V_O near the a-HfO2/a-InGaZn4O7 interface, within non-crystalline HfO2, 0.2 Å from interface no. 1; DFT (r2SCAN) (remark: one site in one model; shallow levels aren't counted; the defect moves or rebonds away from this site; a lower structure may be missing); stable charge state across the a-InGaZn4O7 band gap 2 e